DFT results

Task: estimate the r²SCAN+SOC result for Fe2TiSi [Fm-3m] (remark: The undoped crystal's own electrons and holes change the coefficient by 10 μV/K or more up to 10¹⁸ per cm³ at 600 K and up to 10¹⁹ at 900 K, and the second set's often at heavier doping and lower temperature too. Those values hang on the gap, and on giving electrons and holes the same relaxation time).
Answer: intrinsic electrical conductivity divided by the relaxation time at 600 K 0.012 ×10¹⁸ per Ω m s and intrinsic electrical conductivity divided by the relaxation time at 900 K 0.24 ×10¹⁸ per Ω m s

Q: What does r²SCAN+rVV10 give for MgAl₂Te₄ [I-4] (at 600 K)?
A: The ω at 50% κph accumulation is 34 cm⁻¹ and the ω at 90% κph accumulation is 79 cm⁻¹.